Relaxed structures from a DFT study of these cases:
- H2 adsorbed on β-Si3N4(0001) with 6.0 OH and 6.0 NH per nm², carrying the product of Ru(chd)(CO)3 → Ru(chd)(CO)2* + CO
- the reaction Ru(chd)(CO)2* + H2 → Ru(chd)(CO)2(H2) (which leaves the surface) on β-Si3N4(0001) with 6.0 OH and 6.0 NH per nm², carrying the product of Ru(chd)(CO)3 → Ru(chd)(CO)2* + CO
- the reaction Ru(chd)(CO)2* + H2 → RuH(CO)2(chd·H)* (and then RuC8H10O2 leaves to the gas) on β-Si3N4(0001) with 6.0 OH and 6.0 NH per nm², carrying the product of Ru(chd)(CO)3 → Ru(chd)(CO)2* + CO
- the reaction Ru(chd)(CO)2* + H2 → Ru(chd)(CO)(H2)* + CO on β-Si3N4(0001) with 6.0 OH and 6.0 NH per nm², carrying the product of Ru(chd)(CO)3 → Ru(chd)(CO)2* + CO

They can include metastable forms and reference structures, such as a clean host or a free molecule. Learned potentials proposed many of the starting structures, and made any amorphous part.

A slab (C8H44N60O11RuSi45), relaxed in r2SCAN+rVV10 with the first 60 atoms held:
169
Lattice="13.1581 0 0 -6.5791 11.3953 0 0 0 30" pbc="T T F"
H 10.907 0.976 6
H 6.859 1.361 6
H 1.971 1.461 6
H 4.328 4.775 6
H 0.28 5.159 6
H 8.55 5.26 6
H -2.251 8.573 6
H 6.859 8.958 6
H 1.971 9.058 6
H 4.546 1.866 6.36
H -0.657 2.727 6.36
H 9.268 3.005 6.359
H -2.033 5.664 6.36
H 5.922 6.525 6.36
H 2.69 6.803 6.359
H 4.546 9.463 6.36
H -0.657 10.323 6.36
H -3.89 10.602 6.359
N 8.772 0 7.197
Si 10.487 0.212 7.197
Si 7.731 1.378 7.197
Si 1.52 2.207 7.197
N -0.203 2.392 7.197
N 4.609 2.426 7.197
N 8.752 2.779 7.197
N 2.193 3.798 7.197
Si 3.908 4.011 7.197
Si 1.152 5.177 7.197
Si 8.099 6.006 7.197
N -1.97 6.225 7.197
N 6.376 6.19 7.197
N 2.173 6.577 7.197
N -4.386 7.597 7.197
Si -2.672 7.809 7.197
Si 7.731 8.975 7.197
Si 1.52 9.804 7.197
N -0.203 9.989 7.197
N 4.609 10.023 7.197
N -4.406 10.375 7.197
N 4.386 0 8.649
N 10.985 1.02 8.649
N 1.97 1.372 8.649
N 6.782 1.406 8.649
Si 5.059 1.591 8.649
Si -1.152 2.42 8.649
Si 9.251 3.586 8.649
N -2.193 3.798 8.649
N 4.406 4.818 8.649
N 0.203 5.205 8.649
N 8.549 5.171 8.649
Si -1.52 5.39 8.649
Si 5.427 6.218 8.649
Si 2.672 7.384 8.649
N 4.386 7.597 8.649
N -2.173 8.617 8.649
N 1.97 8.969 8.649
N 6.782 9.003 8.649
Si 5.059 9.188 8.649
Si -1.152 10.017 8.649
Si -3.908 11.183 8.649
N 8.772 0 10.115
Si 10.492 0.2 10.098
Si 7.74 1.389 10.099
Si 1.504 2.208 10.1
N -0.221 2.399 10.1
N 4.615 2.407 10.101
N 8.764 2.791 10.1
N 2.193 3.798 10.12
Si 3.913 3.993 10.093
Si 1.161 5.189 10.098
Si 8.085 6.009 10.098
N -1.967 6.207 10.1
N 6.359 6.199 10.098
N 2.187 6.589 10.1
N -4.386 7.597 10.119
Si -2.665 7.796 10.099
Si 7.74 8.989 10.098
Si 1.504 9.807 10.098
N -0.222 9.992 10.102
N 4.614 10.007 10.1
N -4.394 10.39 10.102
N 10.996 0.997 11.547
N 4.417 4.795 11.541
N 0.22 5.226 11.549
N 1.942 8.974 11.549
N 6.798 9.021 11.549
N 1.942 1.378 11.553
N 6.801 1.424 11.551
Si 5.081 1.584 11.566
Si -1.165 2.408 11.564
Si 9.242 3.603 11.565
N 8.513 5.172 11.551
Si -1.501 5.387 11.565
Si 5.409 6.21 11.553
Si 2.66 7.405 11.565
N -2.167 8.591 11.551
Si 5.078 9.188 11.564
Si -1.165 10 11.568
Si -3.915 11.203 11.569
N 10.962 3.8 11.663
N 4.383 7.6 11.662
N -2.193 11.393 11.664
Si 10.471 0.224 13.014
Si 7.731 1.358 13.019
Si 1.534 2.216 13.023
N -0.168 2.424 12.967
N 4.568 2.445 12.96
N 8.751 2.739 12.974
Si 3.883 4.005 12.99
Si 1.148 5.16 13.018
Si 8.111 6.013 13.017
N -2.017 6.245 12.967
N 6.398 6.222 12.977
N 2.173 6.534 12.969
Si -2.695 7.819 13.017
Si 7.73 8.959 13.016
Si 1.537 9.816 13.016
N -0.167 10.01 12.973
N 4.574 10.045 12.971
N -4.407 10.332 12.972
N 8.776 -0.001 13.124
N 2.193 3.802 13.146
N 8.764 7.594 13.139
H 9.52 2.645 13.638
H -0.478 3.124 13.641
H -2.457 5.623 13.644
H 6.123 6.986 13.598
H 4.106 9.426 13.634
H 4.18 1.828 13.671
H 2.928 6.467 13.65
H -3.651 10.263 13.653
H -0.48 10.705 13.651
H 5.314 5.284 14.037
H 1.848 0.464 14.324
O 10.913 1.095 14.321
O 6.798 1.272 14.347
O 2.045 1.41 14.339
H 11.834 1.394 14.278
H 8.43 4.234 14.252
O 4.419 4.921 14.251
O 0.172 5.11 14.32
O 8.615 5.185 14.328
H -0.538 5.769 14.29
H 1.854 8.058 14.296
O -2.257 8.682 14.329
O 6.746 8.897 14.319
H -1.338 8.985 14.297
O 2.076 9.001 14.324
H 6.025 9.545 14.266
H 6.129 1.956 14.469
H 6.633 6.069 16.101
O 4.456 1.285 16.284
C 4.417 2.442 16.306
H 4.444 7.245 16.38
Ru 4.333 4.303 16.476
C 2.474 4.337 16.779
C 5.931 5.783 16.88
C 4.677 6.437 17.07
O 1.39 4.345 17.171
H 7.044 4.014 17.521
C 6.148 4.611 17.633
H 3.079 6.853 18.433
C 5.019 4.251 18.475
C 4.142 6.609 18.48
H 5.08 3.282 18.962
H 4.636 7.466 18.953
C 4.367 5.334 19.311
H 3.418 4.957 19.698
H 4.996 5.544 20.185

A slab (C8H46N60O11RuSi45), relaxed in r2SCAN+rVV10 with the first 60 atoms held:
171
Lattice="13.1581 0 0 -6.5791 11.3953 0 0 0 30" pbc="T T F"
H 10.907 0.976 6
H 6.859 1.361 6
H 1.971 1.461 6
H 4.328 4.775 6
H 0.28 5.159 6
H 8.55 5.26 6
H -2.251 8.573 6
H 6.859 8.958 6
H 1.971 9.058 6
H 4.546 1.866 6.36
H -0.657 2.727 6.36
H 9.268 3.005 6.359
H -2.033 5.664 6.36
H 5.922 6.525 6.36
H 2.69 6.803 6.359
H 4.546 9.463 6.36
H -0.657 10.323 6.36
H -3.89 10.602 6.359
N 8.772 0 7.197
Si 10.487 0.212 7.197
Si 7.731 1.378 7.197
Si 1.52 2.207 7.197
N -0.203 2.392 7.197
N 4.609 2.426 7.197
N 8.752 2.779 7.197
N 2.193 3.798 7.197
Si 3.908 4.011 7.197
Si 1.152 5.177 7.197
Si 8.099 6.006 7.197
N -1.97 6.225 7.197
N 6.376 6.19 7.197
N 2.173 6.577 7.197
N -4.386 7.597 7.197
Si -2.672 7.809 7.197
Si 7.731 8.975 7.197
Si 1.52 9.804 7.197
N -0.203 9.989 7.197
N 4.609 10.023 7.197
N -4.406 10.375 7.197
N 4.386 0 8.649
N 10.985 1.02 8.649
N 1.97 1.372 8.649
N 6.782 1.406 8.649
Si 5.059 1.591 8.649
Si -1.152 2.42 8.649
Si 9.251 3.586 8.649
N -2.193 3.798 8.649
N 4.406 4.818 8.649
N 0.203 5.205 8.649
N 8.549 5.171 8.649
Si -1.52 5.39 8.649
Si 5.427 6.218 8.649
Si 2.672 7.384 8.649
N 4.386 7.597 8.649
N -2.173 8.617 8.649
N 1.97 8.969 8.649
N 6.782 9.003 8.649
Si 5.059 9.188 8.649
Si -1.152 10.017 8.649
Si -3.908 11.183 8.649
N 8.773 0.003 10.121
Si 10.494 0.199 10.099
Si 7.742 1.392 10.093
Si 1.507 2.209 10.098
N -0.22 2.398 10.1
N 4.611 2.405 10.102
N 8.77 2.79 10.098
N 2.193 3.799 10.118
Si 3.913 3.996 10.099
Si 1.161 5.19 10.098
Si 8.082 6.008 10.096
N -1.964 6.209 10.103
N 6.356 6.193 10.101
N 2.186 6.591 10.101
N 8.769 7.595 10.112
Si -2.669 7.797 10.1
Si 7.739 8.986 10.097
Si 1.506 9.807 10.098
N -0.22 9.99 10.102
N 4.614 10.007 10.1
N -4.393 10.387 10.099
N 1.948 1.374 11.548
N 6.798 1.433 11.542
N 0.222 5.224 11.55
N 8.523 5.17 11.544
N 1.964 8.984 11.545
N 6.797 9.023 11.544
N 10.997 0.999 11.55
Si 5.073 1.577 11.561
Si -1.161 2.41 11.564
Si 9.25 3.607 11.558
N 4.419 4.786 11.553
Si -1.496 5.395 11.571
Si 5.414 6.199 11.567
Si 2.666 7.405 11.566
N -2.177 8.593 11.553
Si 5.078 9.182 11.562
Si -1.16 9.99 11.571
Si -3.914 11.195 11.565
N -2.189 3.805 11.669
N 4.387 7.594 11.665
N -2.192 11.387 11.666
N -0.143 9.987 12.947
Si 10.481 0.222 13.017
Si 7.744 1.351 12.989
Si 1.539 2.212 13.015
N -0.165 2.415 12.972
N 4.576 2.433 12.984
N 8.767 2.728 12.961
Si 3.894 4.018 13.022
Si 1.159 5.153 13.014
Si 8.113 6.011 13.008
N 6.411 6.202 12.97
N -1.996 6.255 12.986
N 2.174 6.531 12.965
Si -2.693 7.825 13.024
Si 7.728 8.949 13.011
Si 1.546 9.811 13.017
N 4.576 10.043 12.969
N -4.409 10.327 12.968
N 2.198 3.792 13.133
N 8.764 7.588 13.113
N 8.781 0.004 13.155
H 4.072 1.817 13.626
H 9.547 2.629 13.611
H -0.462 3.135 13.632
H -2.467 5.632 13.643
H 6.1 6.897 13.648
H 4.111 9.423 13.632
H -3.653 10.255 13.649
H 2.924 6.476 13.652
H -0.558 10.464 13.743
H 5.944 1.98 14.07
H 11.853 1.407 14.247
H 8.461 4.23 14.23
H 1.867 0.451 14.294
O 10.936 1.092 14.324
O 2.074 1.397 14.321
O 6.712 1.395 14.266
O 4.335 4.877 14.335
O 0.181 5.1 14.32
H 5.26 5.164 14.313
O 8.647 5.18 14.311
H -0.54 5.746 14.26
O -2.346 8.715 14.338
O 6.753 8.901 14.319
O 2.12 9.013 14.32
H 6.034 9.548 14.263
H 1.834 8.091 14.366
H -1.502 8.681 14.805
H 9.243 1.994 16.015
H 6.712 6.168 16.171
O -0.289 9.113 16.229
C -0.131 10.268 16.257
H 7.327 3.569 16.404
H 6.006 6.168 16.405
Ru 6.682 0.706 16.456
C 4.877 1.113 16.826
C 8.538 1.848 16.828
C 7.438 2.722 17.076
O 3.834 1.351 17.253
H 2.73 11.277 17.385
C 8.556 0.64 17.555
C 7.411 0.481 18.434
C 6.99 2.961 18.505
H 5.991 3.399 18.498
H 0.724 10.903 18.904
H 7.65 3.701 18.972
C 7 1.649 19.308
H 6.011 1.447 19.724
H 7.686 1.718 20.161

A slab (C8H46N60O11RuSi45), relaxed in r2SCAN+rVV10 with the first 60 atoms held:
171
Lattice="13.1581 0 0 -6.5791 11.3953 0 0 0 30" pbc="T T F"
H 10.907 0.976 6
H 6.859 1.361 6
H 1.971 1.461 6
H 4.328 4.775 6
H 0.28 5.159 6
H 8.55 5.26 6
H -2.251 8.573 6
H 6.859 8.958 6
H 1.971 9.058 6
H 4.546 1.866 6.36
H -0.657 2.727 6.36
H 9.268 3.005 6.359
H -2.033 5.664 6.36
H 5.922 6.525 6.36
H 2.69 6.803 6.359
H 4.546 9.463 6.36
H -0.657 10.323 6.36
H -3.89 10.602 6.359
N 8.772 0 7.197
Si 10.487 0.212 7.197
Si 7.731 1.378 7.197
Si 1.52 2.207 7.197
N -0.203 2.392 7.197
N 4.609 2.426 7.197
N 8.752 2.779 7.197
N 2.193 3.798 7.197
Si 3.908 4.011 7.197
Si 1.152 5.177 7.197
Si 8.099 6.006 7.197
N -1.97 6.225 7.197
N 6.376 6.19 7.197
N 2.173 6.577 7.197
N -4.386 7.597 7.197
Si -2.672 7.809 7.197
Si 7.731 8.975 7.197
Si 1.52 9.804 7.197
N -0.203 9.989 7.197
N 4.609 10.023 7.197
N -4.406 10.375 7.197
N 4.386 0 8.649
N 10.985 1.02 8.649
N 1.97 1.372 8.649
N 6.782 1.406 8.649
Si 5.059 1.591 8.649
Si -1.152 2.42 8.649
Si 9.251 3.586 8.649
N -2.193 3.798 8.649
N 4.406 4.818 8.649
N 0.203 5.205 8.649
N 8.549 5.171 8.649
Si -1.52 5.39 8.649
Si 5.427 6.218 8.649
Si 2.672 7.384 8.649
N 4.386 7.597 8.649
N -2.173 8.617 8.649
N 1.97 8.969 8.649
N 6.782 9.003 8.649
Si 5.059 9.188 8.649
Si -1.152 10.017 8.649
Si -3.908 11.183 8.649
N 8.772 0.001 10.123
Si 10.492 0.199 10.098
Si 7.74 1.393 10.097
Si 1.506 2.208 10.098
N -0.22 2.396 10.099
N 4.615 2.408 10.102
N 8.767 2.792 10.099
N 2.195 3.797 10.114
Si 3.914 3.996 10.098
Si 1.162 5.186 10.098
Si 8.082 6.008 10.099
N -1.962 6.21 10.099
N 6.356 6.197 10.1
N 2.185 6.59 10.103
N 8.771 7.597 10.118
Si -2.667 7.796 10.096
Si 7.74 8.988 10.099
Si 1.503 9.807 10.097
N -0.221 9.994 10.101
N 4.611 10.005 10.1
N -4.394 10.388 10.1
N 10.995 0.997 11.549
N 1.942 1.373 11.549
N 4.417 4.791 11.549
N 0.224 5.215 11.55
N 8.518 5.174 11.549
N -2.175 8.599 11.544
N 6.796 9.026 11.549
N 6.8 1.431 11.55
Si 5.077 1.586 11.566
Si -1.164 2.41 11.561
Si 9.251 3.612 11.559
Si -1.495 5.393 11.566
Si 5.413 6.202 11.565
Si 2.658 7.403 11.569
N 1.942 8.977 11.55
Si 5.077 9.182 11.562
Si -1.168 10 11.565
Si -3.915 11.199 11.566
N 4.386 0 11.663
N -2.188 3.803 11.657
N 4.381 7.595 11.669
N -2.003 6.264 12.948
Si 10.472 0.224 13.014
Si 7.738 1.371 13.01
Si 1.533 2.216 13.014
N -0.171 2.419 12.969
N 4.572 2.439 12.978
N 8.771 2.737 12.963
Si 3.89 4.015 13.014
Si 1.149 5.152 13.017
Si 8.118 6.013 13.019
N 6.41 6.213 12.971
N 2.161 6.538 12.981
Si -2.699 7.817 13.008
Si 7.728 8.96 13.018
Si 1.536 9.821 13.013
N -0.167 10.013 12.973
N 4.566 10.042 12.967
N -4.404 10.334 12.973
N 2.196 3.794 13.119
N 8.762 7.598 13.142
N 8.773 0.007 13.154
H 4.107 1.818 13.641
H 9.542 2.649 13.625
H -0.481 3.125 13.636
H 2.933 6.444 13.641
H 6.109 6.932 13.629
H 4.094 9.419 13.623
H -3.64 10.253 13.645
H -0.487 10.709 13.646
H -2.299 5.654 13.704
H 6.007 1.963 14.214
H 8.443 4.232 14.24
H 5.259 5.206 14.233
H 6.015 9.563 14.232
H 1.894 0.459 14.291
O 10.93 1.083 14.327
O 2.05 1.414 14.332
O 6.768 1.366 14.321
H 11.846 1.395 14.251
O 4.343 4.889 14.317
O 0.202 5.047 14.342
O 8.623 5.181 14.328
H 1.861 8.053 14.269
O -2.26 8.689 14.313
O 6.741 8.923 14.319
H -1.338 8.985 14.253
O 2.091 8.995 14.312
H -0.232 5.852 14.645
O -2.175 11.376 15.628
O -0.036 7.485 16.01
C -1.419 10.889 16.347
H 7.907 0.916 16.356
H 2.546 10.096 16.478
C -0.117 8.482 16.589
C 7.926 0.342 17.274
C 2.027 10.492 17.341
Ru -0.111 10.133 17.502
H 6.478 1.53 18.309
C 7.131 0.669 18.41
C 1.822 9.756 18.546
H 2.201 8.739 18.56
H -1.388 10.037 18.728
H -0.862 9.384 18.914
C 7.654 0.409 19.807
C 1.842 10.474 19.879
H 8.303 1.241 20.105
H 2.884 10.65 20.171
H 6.818 0.411 20.51
H 1.417 9.824 20.646

A slab (C8H44N60O11RuSi45), relaxed in r2SCAN+rVV10 with the first 60 atoms held:
169
Lattice="13.1581 0 0 -6.5791 11.3953 0 0 0 30" pbc="T T F"
H 10.907 0.976 6
H 6.859 1.361 6
H 1.971 1.461 6
H 4.328 4.775 6
H 0.28 5.159 6
H 8.55 5.26 6
H -2.251 8.573 6
H 6.859 8.958 6
H 1.971 9.058 6
H 4.546 1.866 6.36
H -0.657 2.727 6.36
H 9.268 3.005 6.359
H -2.033 5.664 6.36
H 5.922 6.525 6.36
H 2.69 6.803 6.359
H 4.546 9.463 6.36
H -0.657 10.323 6.36
H -3.89 10.602 6.359
N 8.772 0 7.197
Si 10.487 0.212 7.197
Si 7.731 1.378 7.197
Si 1.52 2.207 7.197
N -0.203 2.392 7.197
N 4.609 2.426 7.197
N 8.752 2.779 7.197
N 2.193 3.798 7.197
Si 3.908 4.011 7.197
Si 1.152 5.177 7.197
Si 8.099 6.006 7.197
N -1.97 6.225 7.197
N 6.376 6.19 7.197
N 2.173 6.577 7.197
N -4.386 7.597 7.197
Si -2.672 7.809 7.197
Si 7.731 8.975 7.197
Si 1.52 9.804 7.197
N -0.203 9.989 7.197
N 4.609 10.023 7.197
N -4.406 10.375 7.197
N 4.386 0 8.649
N 10.985 1.02 8.649
N 1.97 1.372 8.649
N 6.782 1.406 8.649
Si 5.059 1.591 8.649
Si -1.152 2.42 8.649
Si 9.251 3.586 8.649
N -2.193 3.798 8.649
N 4.406 4.818 8.649
N 0.203 5.205 8.649
N 8.549 5.171 8.649
Si -1.52 5.39 8.649
Si 5.427 6.218 8.649
Si 2.672 7.384 8.649
N 4.386 7.597 8.649
N -2.173 8.617 8.649
N 1.97 8.969 8.649
N 6.782 9.003 8.649
Si 5.059 9.188 8.649
Si -1.152 10.017 8.649
Si -3.908 11.183 8.649
N 8.771 0 10.125
Si 10.492 0.2 10.098
Si 7.74 1.395 10.1
Si 1.506 2.209 10.096
N -0.22 2.398 10.099
N 4.618 2.41 10.101
N 8.771 2.791 10.1
N 2.195 3.797 10.11
Si 3.915 3.995 10.096
Si 1.161 5.184 10.099
Si 8.084 6.008 10.099
N -1.96 6.211 10.102
N 6.357 6.198 10.099
N 2.185 6.59 10.105
N 8.769 7.596 10.113
Si -2.669 7.797 10.098
Si 7.739 8.987 10.097
Si 1.503 9.807 10.097
N -0.221 9.992 10.098
N 4.608 10.004 10.1
N -4.397 10.389 10.099
N 10.997 0.996 11.55
N 1.943 1.376 11.545
N 4.416 4.796 11.545
N 8.524 5.175 11.547
N -2.186 8.606 11.542
N 6.794 9.025 11.546
N 6.803 1.434 11.554
Si 5.081 1.587 11.567
Si -1.161 2.411 11.564
Si 9.255 3.611 11.562
N 0.227 5.22 11.553
Si -1.493 5.4 11.574
Si 5.419 6.202 11.565
Si 2.66 7.4 11.568
N 1.944 8.974 11.554
Si 5.076 9.181 11.561
Si -1.178 10.004 11.555
Si -3.918 11.202 11.563
N 4.381 0.005 11.656
N -2.183 3.807 11.664
N 4.381 7.593 11.673
N -0.172 10.028 12.939
Si 10.471 0.225 13.013
Si 7.734 1.373 13.022
Si 1.543 2.22 13.009
N -0.164 2.411 12.971
N 4.579 2.445 12.975
N 8.775 2.733 12.961
Si 3.896 4.016 13.008
Si 1.144 5.15 13.024
Si 8.127 6.016 13.018
N 6.417 6.215 12.967
N -1.985 6.283 12.954
N 2.159 6.553 13.009
Si -2.691 7.83 13.016
Si 7.729 8.958 13.014
Si 1.513 9.838 12.996
N 4.561 10.04 12.966
N -4.411 10.338 12.97
N 2.203 3.801 13.103
N 8.766 7.602 13.129
N 8.774 0.004 13.161
H 4.126 1.826 13.649
H 9.535 2.663 13.637
H -0.471 3.117 13.64
H 2.963 6.394 13.622
H 6.114 6.928 13.63
H 4.112 9.415 13.631
H -3.648 10.255 13.642
H -2.239 5.683 13.733
H -0.533 10.634 13.672
H 1.895 7.979 14.079
H 11.856 1.394 14.243
H 5.255 5.208 14.242
H 6.027 9.576 14.233
H 1.884 0.466 14.288
O 10.941 1.077 14.326
O 2.076 1.415 14.323
O 6.786 1.365 14.343
H 6.043 1.984 14.283
H 8.435 4.245 14.268
O 4.335 4.903 14.308
O 0.193 4.978 14.33
O 8.629 5.192 14.331
O -2.312 8.709 14.335
O 1.996 8.937 14.301
O 6.74 8.922 14.315
H -1.377 8.871 14.518
H -0.208 5.709 14.813
H 9.272 0.28 16.121
C -0.489 10.412 16.21
O -1.398 11.118 16.314
O -0.635 6.738 16.375
C 0.022 7.697 16.373
Ru 0.993 9.283 16.405
H 3.879 9.539 16.552
C 2.318 11.04 16.916
C 3.015 9.825 17.146
H 7.493 1.059 17.689
C 2.408 8.889 18.01
C 8.233 0.357 18.078
H 2.837 7.913 18.201
C 1.122 9.335 18.517
H 8.986 0.958 18.601
C 1.001 10.75 19.044
H 0.543 8.598 19.065
H -0.057 10.986 19.184
H 1.464 10.803 20.037

A slab (C7H46N60O10RuSi45), relaxed in r2SCAN+rVV10 with the first 60 atoms held:
169
Lattice="13.1581 0 0 -6.5791 11.3953 0 0 0 30" pbc="T T F"
H 10.907 0.976 6
H 6.859 1.361 6
H 1.971 1.461 6
H 4.328 4.775 6
H 0.28 5.159 6
H 8.55 5.26 6
H -2.251 8.573 6
H 6.859 8.958 6
H 1.971 9.058 6
H 4.546 1.866 6.36
H -0.657 2.727 6.36
H 9.268 3.005 6.359
H -2.033 5.664 6.36
H 5.922 6.525 6.36
H 2.69 6.803 6.359
H 4.546 9.463 6.36
H -0.657 10.323 6.36
H -3.89 10.602 6.359
N 8.772 0 7.197
Si 10.487 0.212 7.197
Si 7.731 1.378 7.197
Si 1.52 2.207 7.197
N -0.203 2.392 7.197
N 4.609 2.426 7.197
N 8.752 2.779 7.197
N 2.193 3.798 7.197
Si 3.908 4.011 7.197
Si 1.152 5.177 7.197
Si 8.099 6.006 7.197
N -1.97 6.225 7.197
N 6.376 6.19 7.197
N 2.173 6.577 7.197
N -4.386 7.597 7.197
Si -2.672 7.809 7.197
Si 7.731 8.975 7.197
Si 1.52 9.804 7.197
N -0.203 9.989 7.197
N 4.609 10.023 7.197
N -4.406 10.375 7.197
N 4.386 0 8.649
N 10.985 1.02 8.649
N 1.97 1.372 8.649
N 6.782 1.406 8.649
Si 5.059 1.591 8.649
Si -1.152 2.42 8.649
Si 9.251 3.586 8.649
N -2.193 3.798 8.649
N 4.406 4.818 8.649
N 0.203 5.205 8.649
N 8.549 5.171 8.649
Si -1.52 5.39 8.649
Si 5.427 6.218 8.649
Si 2.672 7.384 8.649
N 4.386 7.597 8.649
N -2.173 8.617 8.649
N 1.97 8.969 8.649
N 6.782 9.003 8.649
Si 5.059 9.188 8.649
Si -1.152 10.017 8.649
Si -3.908 11.183 8.649
N 8.772 0.004 10.118
Si 10.493 0.2 10.098
Si 7.741 1.392 10.095
Si 1.506 2.209 10.098
N -0.22 2.4 10.1
N 4.611 2.405 10.103
N 8.768 2.791 10.1
N 2.194 3.798 10.12
Si 3.914 3.995 10.097
Si 1.161 5.189 10.098
Si 8.083 6.007 10.097
N -1.964 6.209 10.104
N 6.357 6.194 10.1
N 2.186 6.589 10.1
N 8.769 7.595 10.111
Si -2.67 7.797 10.1
Si 7.739 8.986 10.096
Si 1.507 9.808 10.097
N -0.22 9.99 10.102
N 4.614 10.007 10.099
N -4.393 10.387 10.099
N 11 1 11.547
N 1.948 1.373 11.549
N 6.797 1.432 11.547
N 4.421 4.786 11.548
N 0.221 5.221 11.55
N 8.52 5.17 11.546
N 1.969 8.984 11.539
N 6.796 9.024 11.544
Si 5.075 1.579 11.565
Si -1.162 2.411 11.564
Si 9.247 3.605 11.564
Si -1.498 5.395 11.572
Si 5.414 6.201 11.565
Si 2.665 7.405 11.564
N -2.181 8.596 11.552
Si 5.077 9.183 11.561
Si -1.158 9.989 11.573
Si -3.912 11.195 11.564
N -2.191 3.806 11.671
N 4.387 7.594 11.664
N -2.191 11.388 11.668
N -0.139 9.979 12.944
Si 10.483 0.224 13.014
Si 7.744 1.347 12.994
Si 1.537 2.212 13.015
N -0.166 2.417 12.971
N 4.578 2.438 12.987
N 8.759 2.729 12.968
Si 3.892 4.023 13.016
Si 1.157 5.154 13.014
Si 8.113 6.012 13.01
N 6.408 6.206 12.974
N -1.995 6.258 12.988
N 2.17 6.53 12.959
Si -2.693 7.828 13.025
Si 7.728 8.95 13.009
Si 1.55 9.809 13.011
N 4.58 10.044 12.969
N -4.408 10.33 12.971
N 8.785 0.001 13.136
N 2.197 3.79 13.14
N 8.763 7.589 13.108
H 4.069 1.817 13.619
H 9.527 2.639 13.633
H -0.465 3.134 13.633
H -2.465 5.635 13.645
H 6.111 6.928 13.631
H 4.108 9.426 13.63
H -3.643 10.24 13.639
H 2.915 6.483 13.652
H -0.555 10.419 13.76
H 5.954 1.934 14.144
H 1.879 0.433 14.244
H 5.25 5.224 14.24
O 10.931 1.091 14.323
O 2.066 1.383 14.319
O 6.735 1.359 14.296
H 11.847 1.403 14.255
H 8.447 4.243 14.262
O 4.333 4.912 14.309
O 0.182 5.1 14.323
O 8.648 5.19 14.317
H -0.535 5.751 14.267
O -2.353 8.732 14.329
O 6.751 8.901 14.316
O 2.134 9.015 14.313
H 6.026 9.543 14.25
H 1.82 8.105 14.39
H -1.54 8.676 14.853
H 6.322 3.641 15.62
H 4.182 2.75 15.849
H 8.637 0.339 16.001
O -0.329 9.008 16.185
C -0.063 10.151 16.205
Ru 6.942 0.528 16.414
C 6.09 3.41 16.667
C 4.76 2.65 16.769
H 1.931 11.383 16.818
H 4.13 0.539 16.945
C 4.99 1.185 17.092
H 8.21 3.085 17.21
H 6.015 4.386 17.163
C 7.231 2.615 17.255
H 4.131 3.095 17.55
C 5.85 0.865 18.197
C 7.032 1.659 18.275
H 5.665 0.063 18.9
H 7.801 1.421 19
